Simulation summary

Compound, System, Functional, Remark, Result
"adsorption system of SiH2Cl2 on hydroxylated ZrO2(001) (monoclinic phase), 7.5 bridging OH nm^-2", "intact molecule, surface coverage 0.93 nm^-2", r2SCAN+rVV10, "partly dissociated, with a bond stretched by over 18%", "closest bonding distance of adsorbate Cl to surface Zr 2.73 angstrom; closest bonding distance of adsorbate Si to surface O 1.66 angstrom; shortest hydrogen bond donated by surface O-H groups, H···Cl distance 2.46 angstrom; largest Δd(Si-Cl) on adsorption 0.412 angstrom; largest Δd(Si-H) on adsorption -0.009 angstrom"
reactant complex of the gas-phase oxidative addition MoHCp(CO)2 + N2H4 → MoH(NH2)2Cp(CO)2, S = 0, ωB97X-D3(BJ), -, "S − ΣS(free reactants) at 298 K, 1 bar -170.5 J/(mol K); total Hirshfeld charge of the reactant 1 fragment -0.21 e"